Simulation summary

At the r2SCAN with HSE06 band edges level, a magnesium/InGaP₂(110) stack (remark: this method failed a lab check: a barrier's change between two contacts on one III–V crystal; this method failed a lab check: a barrier's change between two nitrides or other such compounds on Si or Ge) shows an electron barrier height of 0.594 eV and a hole barrier height of 1.14 eV. At the r2SCAN+rVV10 with HSE06 band edges level, Pm-3m LuMg(100) on I-42d ZnGeAs2(100) (remark: this method failed a lab check: a barrier's change between two metals on one substrate) shows an electron barrier height of 0.943 eV and a hole barrier height of 0.0784 eV. According to r2SCAN+rVV10 with HSE06 band edges, tantalum diarsenide (201̄) (C2/m) on top of barium titanate (010) (Amm2) (remark: this method failed a lab check: a barrier's change between two metals on one substrate) has an electron barrier height of 0.168 eV and a hole barrier height of 3.35 eV. According to r2SCAN+rVV10 with HSE06 band edges, vanadium(110) on yttrium fluoride (010) has an electron barrier height of 3.29 eV.